Calculated properties

With DFT-r2SCAN, we obtain for the (10-10) surface of Ba2NiF6 in P-3m1 (9.9 Å film) a specific surface energy of 0.71 J/m^2. Calculations on monoclinic ordered Cd0.25Zn0.75S (0 1 0) in Cm (slab thickness = 9.6 Å) with PET-MAD-S 1.6 (machine-learned potential) yield a specific surface energy of 0.44 J/m^2.